Al3GaN4 [P3m1] by DFT-LDA → formation energy -1.53 eV atom⁻¹
C6H8Br2N2Ni [P2/c] by rSCAN (remark: doubtful: it includes the strain energy of another functional's geometry) → formation energy -0.26 eV atom⁻¹
GaPdW4S8 [F-43m] by r²SCAN → formation energy -0.62 eV atom⁻¹
AlAg7 [I4/mmm] by PET-OMAD-S (machine-learned potential) → formation energy -0.04 eV atom⁻¹
ZnSnSSe [P63mc] by r2SCAN+rVV10 → formation energy -0.50 eV atom⁻¹
AuPt2Sr6 [P-31m] by GGA-PBEsol → formation energy -0.56 eV atom⁻¹
Nb3Co3Cu4 [P3m1] by r²SCAN (remark: doubtful: it includes the strain energy of another functional's geometry) → formation energy 0.27 eV atom⁻¹
GaRu2YC [Cmcm] by rVV10 (remark: doubtful: it includes the strain energy of another functional's geometry) → formation energy -0.36 eV atom⁻¹
CuPdPtFe [F-43m] by r2SCAN+rVV10 → formation energy -0.22 eV atom⁻¹
AlAuZn2 [P4/mmm] by MS1 → formation energy -0.10 eV atom⁻¹
V2Ag2MgBaO8 [P-3] by HSE → formation energy -2.25 eV atom⁻¹
Nb2Co3Ag2 [R3m] by GGA-PBEsol → formation energy 0.34 eV atom⁻¹
PuPd [Pnma] by PET-OMat-S (machine-learned potential) → formation energy -0.51 eV atom⁻¹
Au9MnTi2 [P4/mmm] by r²SCAN → formation energy -0.17 eV atom⁻¹
TaW2SiGe [Pmc21] by BEEF-vdW (remark: doubtful: it includes the strain energy of another functional's geometry) → formation energy 0.04 eV atom⁻¹
GeHf4C4Sn [I-4] by HSE (remark: doubtful: it includes the strain energy of another functional's geometry) → formation energy 0.03 eV atom⁻¹
CrMo2WC4 [Cm] by HSE (remark: doubtful: it includes the strain energy of another functional's geometry) → formation energy 0.05 eV atom⁻¹
VMo2Si2 [P4/mbm] by GGA-PBEsol → formation energy -0.39 eV atom⁻¹
Ag3HfRh8 [P3m1] by r2SCAN+SOC → formation energy -0.04 eV atom⁻¹
RuNaO3 [R-3c] by GGA-PBEsol (remark: not the ground state; doubtful) → formation energy -1.27 eV atom⁻¹
SnTaMoS6 [P3m1] by rev-vdW-DF2 → formation energy -0.75 eV atom⁻¹
LiBSe2 [I-42d] by SevenNet-l3i5 (machine-learned potential) → formation energy -0.57 eV atom⁻¹
NiCuMn2Se4 [P-42m] by r²SCAN (remark: doubtful) → formation energy -0.55 eV atom⁻¹
KRbC2 [P-1] by PET-OMAD-S (machine-learned potential) → formation energy 0.36 eV atom⁻¹
AlRhNbLi [F-43m] by MACE-MPA-0 (machine-learned potential) → formation energy -0.53 eV atom⁻¹
Al5Ru4Ni [P3m1] by GGA-PBEsol → formation energy -0.21 eV atom⁻¹
stannite CdCu2SiTe4 [I-42m] by r²SCAN → formation energy -0.24 eV atom⁻¹
Rh2MnZr [P4/mmm] by DFT-LDA (remark: doubtful: it includes the strain energy of another functional's geometry) → formation energy -0.43 eV atom⁻¹
Sc2MnNi3 [Cmmm] by MS-B86bl (remark: doubtful: it includes the strain energy of another functional's geometry) → formation energy -0.33 eV atom⁻¹
Co4SiGe [Pmc21] by MACE-MPA-0 (machine-learned potential) → formation energy -0.30 eV atom⁻¹
Al4ZnAs4Te [R3m] by optB86b-vdW → formation energy -0.45 eV atom⁻¹
TiMg2O4 [I4/mmm] by RPA@r2SCAN → formation energy -2.74 eV atom⁻¹; vs experiment: TiMg2O4 (Fd-3m): formation enthalpy = -2164 kJ/mol (298 K)